According to r2SCAN, CuHgBe5AlTe8 (P-42m) has a shear modulus of 32 GPa and a Young's modulus of 80 GPa.

According to r2SCAN+rVV10, HgZn3Te4 (I-42m) has a shear modulus of 22 GPa and a Young's modulus of 57 GPa.

According to r2SCAN+D4, 1T-NbS2 has a shear modulus of 30 GPa and a Young's modulus of 73 GPa.

At the r2SCAN+U level, FeGa(AsO4)2 (C2/m) shows a shear modulus of 61 GPa and a Young's modulus of 153 GPa.

According to r2SCAN+rVV10, Rb2CuVTe2Se2 (C2/c) has a shear modulus of 7 GPa and a Young's modulus of 18 GPa.

According to r2SCAN+rVV10, Li4ThBi2Te (R-3m) has a shear modulus of 23 GPa and a Young's modulus of 57 GPa.

According to r2SCAN+rVV10, Cu7S4 (Pnma) has a shear modulus of 19 GPa and a Young's modulus of 52 GPa.

According to r2SCAN, Ni5Ir2Al5GeSi2 (R3m) has a shear modulus of 53 GPa and a Young's modulus of 144 GPa.

At the r2SCAN level, GaAl2As3 (Cc) shows a shear modulus of 46 GPa and a Young's modulus of 114 GPa.

According to r2SCAN+rVV10, AuAlTe2 (I-42d) has a shear modulus of 20 GPa and a Young's modulus of 54 GPa.

At the r2SCAN level, Pr3Cu3Sb4 (I-43d) shows a shear modulus of 51 GPa and a Young's modulus of 126 GPa.

According to r2SCAN, FeCo3Al2 (P-3m1) has a shear modulus of 118 GPa and a Young's modulus of 293 GPa.

At the r2SCAN level, Zn2SiO4 phase IV shows a shear modulus of 45 GPa and a Young's modulus of 121 GPa.

According to r2SCAN, Cs2Rb3Ti8O18 (Pm) has a shear modulus of 35 GPa and a Young's modulus of 92 GPa.

At the r2SCAN level, Ca2MgSi2 (P4/mbm) shows a shear modulus of 37 GPa and a Young's modulus of 90 GPa.

According to r2SCAN, ScCoSi (Pnma) has a shear modulus of 89 GPa and a Young's modulus of 217 GPa.

At the r2SCAN level, UHf3C4 (Cmmm) shows a shear modulus of 160 GPa and a Young's modulus of 389 GPa.

According to r2SCAN, Ni6GaTe2 (Cmmm) has a shear modulus of 50 GPa and a Young's modulus of 131 GPa.

At the r2SCAN level, Na7Be8MnSiO4(AsO4)7 (I-4) shows a shear modulus of 42 GPa and a Young's modulus of 106 GPa.

According to r2SCAN, Mn7Ni8Al5 (I4/mmm) has a shear modulus of 63 GPa and a Young's modulus of 157 GPa.

At the r2SCAN level, CoSbTe (Pmn21) shows a shear modulus of 72 GPa and a Young's modulus of 174 GPa.

According to r2SCAN+rVV10, Li2Mo2O7 (P-1) has a shear modulus of 23 GPa and a Young's modulus of 59 GPa.

At the r2SCAN level, ZrTa2C3 (C2/m) shows a shear modulus of 218 GPa and a Young's modulus of 527 GPa.

At the r2SCAN level, CrNb10VAsTe15 (Pm) shows a shear modulus of 34 GPa and a Young's modulus of 85 GPa.

According to r2SCAN, Ta2Mo2C3 (C2/m) has a shear modulus of 143 GPa and a Young's modulus of 360 GPa.

According to r2SCAN, ZnGa2SnN4 (I-4) has a shear modulus of 90 GPa and a Young's modulus of 229 GPa.

According to r2SCAN+rVV10, PbTiSnO6 (Pca21) has a shear modulus of 76 GPa and a Young's modulus of 200 GPa.

At the r2SCAN+rVV10 level, Cd2Sn2Sb3P (C2) shows a shear modulus of 22 GPa and a Young's modulus of 58 GPa.

At the r2SCAN level, MgGaAlSnN4 (I-4) shows a shear modulus of 90 GPa and a Young's modulus of 229 GPa.

According to r2SCAN, Mg2Nb3N5 (C2/m) has a shear modulus of 170 GPa and a Young's modulus of 418 GPa.

At the PBEsol level, Na5Ca7Co4N12 (Pm) shows a shear modulus of 35 GPa and a Young's modulus of 89 GPa.

According to r2SCAN, Ti5Os2O2 (P4/mmm) has a shear modulus of 138 GPa and a Young's modulus of 345 GPa.